Calculations on In5S5Br (space group Pmn21) with r2SCAN yield an average on-site force constant of In of 100 N/m, an average on-site force constant of S of 108 N/m and an average on-site force constant of Br of 48 N/m.

With r2SCAN, we obtain for TaRhSn (space group F-43m) a highest electromechanical coupling k² in the thickness-shear mode of 2.4 %, a maximum e31,f of a clamped film of 0.79 C/m² and a maximum harvesting FOM (e31,f)²/(ε_0ε_r) of 2.6 GPa.